Computed values

bare rutile TiO2(110), ordered monolayer of the sulfonic acid C4H10O3S (R-SO3H → RSO3* + H*, R = butyl, H* on a surface anion), 3.49 molecules per nm², 2 per cell / r2SCAN+rVV10 on rev-vdW-DF2 geometries (remark: not checked against measurements; sensitive to the slab's thickness) / ΔE_rxn per molecule (vs uncoated surface + gas, negative if favourable): -2.37 eV